DFT results

bixbyite indium oxide by derived from HSE06, and from the study of self-trapping (r2SCAN, with the carrier's self-interaction removed), with any spin-orbit correction => calculated band gap (including any spin-orbit correction) minus the self-trapped hole level depth 1.48 eV
Ti3SnO8 in P2/m by derived from HSE06, and from the study of self-trapping (r2SCAN, with the carrier's self-interaction removed), with any spin-orbit correction => calculated band gap (including any spin-orbit correction) minus the self-trapped hole level depth 2.28 eV
rhombohedral LuBi3O6 in R-3 by derived from HSE06, and from the study of self-trapping (r2SCAN, with the carrier's self-interaction removed), with any spin-orbit correction => calculated band gap (including any spin-orbit correction) minus the self-trapped hole level depth 1.97 eV
Zn3P2S8 in P-4n2 by derived from HSE06, and from the study of self-trapping (r2SCAN, with the carrier's self-interaction removed), with any spin-orbit correction => calculated band gap (including any spin-orbit correction) minus the self-trapped hole level depth 2.67 eV
La3BiO6 in R-3 by derived from HSE06, and from the study of self-trapping (r2SCAN, with the carrier's self-interaction removed), with any spin-orbit correction => calculated band gap (including any spin-orbit correction) minus the self-trapped hole level depth 1.56 eV
monoclinic Ba2Cu2O3 in C2/m by derived from HSE06, and from the study of self-trapping (r2SCAN, with the carrier's self-interaction removed), with any spin-orbit correction => calculated band gap (including any spin-orbit correction) minus the self-trapped hole level depth 2.68 eV
tetragonal zinc cyanamide in I-42d by derived from HSE06, and from the study of self-trapping (r2SCAN, with the carrier's self-interaction removed), with any spin-orbit correction => calculated band gap (including any spin-orbit correction) minus the self-trapped hole level depth 3.75 eV
monoclinic LiH9C5O2 in P2_1/c by derived from HSE06, and from the study of self-trapping (r2SCAN+rVV10, with the carrier's self-interaction removed), with any spin-orbit correction => calculated band gap (including any spin-orbit correction) minus the self-trapped hole level depth 4.93 eV
monoclinic Na2ZnSnS4 in Pc by derived from HSE06, and from the study of self-trapping (r2SCAN, with the carrier's self-interaction removed), with any spin-orbit correction => calculated band gap (including any spin-orbit correction) minus the self-trapped hole level depth 2.29 eV
cubic Zr3SnO8 in P-43m by derived from HSE06, and from the study of self-trapping (r2SCAN, with the carrier's self-interaction removed), with any spin-orbit correction => calculated band gap (including any spin-orbit correction) minus the self-trapped hole level depth 3.94 eV
orthorhombic SrGaO(BO3) in Pnma by derived from HSE06, and from the study of self-trapping (r2SCAN, with the carrier's self-interaction removed), with any spin-orbit correction => calculated band gap (including any spin-orbit correction) minus the self-trapped hole level depth 2.71 eV
NaTi(CO3)(PO4) in P21 by derived from HSE06, and from the study of self-trapping (r2SCAN+rVV10, with the carrier's self-interaction removed), with any spin-orbit correction => calculated band gap (including any spin-orbit correction) minus the self-trapped hole level depth 1.97 eV